Simulation summary

1. rutile titania, Pd incorporated on the Ti sublattice, charge -1, spin 1/2, about D2h symmetry, nucleus: Ti with 6 O at 1.87 to 2.00 Å, 3.58 Å from the atom with the most spin, mean of 4 alike: PBEsol on HSE06 geometries (remark: hardly checked against measurements for such a metal) isotropic ⁴⁷Ti hyperfine coupling a 2.43 MHz, axial ⁴⁷Ti hyperfine coupling b (A∥ = a + 2b) 0.94 MHz